{"formula": "rhombohedral Au4InP10 (gold indium phosphide)", "sg": "R3m", "case": "neutral gold vacancy (3-fold site), pure-element reservoirs, 30-atom supercell", "xc": "r2SCAN", "defect formation energy [eV]": 1.59}
{"formula": "NbW5Mo2", "sg": "C2/m", "case": "neutral Mo vacancy, 24-atom cell, from the pure elements", "xc": "r2SCAN", "defect formation energy [eV]": 3.90}